First-principles data

cyclic surface species [CH(SiH3)CHCHCHCH] on the Si termination of CoSi2(111) / rev-vdW-DF2 / d_min(C–Si), adsorbate C to surface Si 2.03 Å / internal Si-H bond length of the adsorbate 1.49 Å / internal Si-C bond length of the adsorbate 1.90 Å / maximum C-C bond length within the adsorbate 1.54 Å